[r²SCAN] aluminum nitride (P6_3mc, hexagonal), periodically ordered alloy containing 1 Ga_Al per 2 Al lattice sites, wurtzite structure, neutral AlGaN2 cell of symmetry P3m1, Ga fills whole (0001) planes: mean lattice constant a (of the host's cell) = 3.144 Å, mean lattice constant c (of the host's cell) = 5.097 Å, volume change per Ga atom (from the pure host) = 2.1 Å³
[r²SCAN] Si (Fd-3m), ordered alloy with Ga on 1 of 16 Si sites, neutral Si15Ga cell of symmetry F-43m: mean lattice constant a (of the host's cell) = 5.456 Å, volume change per Ga atom (from the pure host) = 2.9 Å³